Simulation summary

When Ba5Sb2O2 [No. 12] is calculated with r²SCAN, the vertical energy gap from the conduction band edge to the next band up is 0.39 eV, the closest approach in energy of the top valence band to the next lower band around the VBM is 0.13 eV, the hole effective mass in the lightest direction is 0.91 m₀, the hole effective mass in the heaviest direction is 6.72 m₀, the magnitude of the exchange splitting of the valence band edge is 0.00 eV and the separation ΔE between the top valence band and the next lower band at the hole band edge is 0.39 eV.